Calculated properties

wurtzite GaN (P63mc), Li on Ga's site next to Si on Ga's site, charge 0, spin 1/2, about Cs symmetry
functional: DD-PBE0 on HSE06 geometries
net spin on all the Ga atoms: -0.01 electrons
net spin on all the Li atoms: 0.02 electrons
net spin on all the N atoms: 1.00 electrons
net spin on all the Si atoms: 0.00 electrons